In₂MoO₈Sb [Cmmm, No. 65], temperature: 600 K by r²SCAN+U → median heat-carrier speed in the most thermally conductive direction 3.2 km/s, τ_median of heat carriers along the axis of largest κ 4.7 ps
chalcopyrite magnesium silicon phosphide, p-type carriers by PBEsol on HSE06 bands+SOC → phonon cutoff energy 64 meV
strontium scandium phosphide (Sr₃ScP₃) [Pnma, No. 62], temperature: 300 K by r²SCAN+rVV10 → size of cubic forces relative to harmonic forces in per cent for classical thermal motion 17, percentage share of four-phonon interactions in the scattering of heat-conducting phonons 7, percent of lattice heat conduction due to interband phonon tunneling 9
wurtzite-stannite Cu₂GeHgS₄ [Pmn2₁, No. 31] by r2SCAN → temperature coefficient of the conduction band edge at room temperature (fixed lattice) -0.04 meV/K, zero-point renormalization of the conduction band minimum at fixed lattice parameters -25 meV, electron–phonon renormalisation of the conduction band minimum at room temperature with fixed lattice parameters -28 meV